When the (010) surface of PtNiCu6 [C2/m] (9.1 Å film) is calculated with EAM (force field), the surface energy γ is 1.85 J m⁻².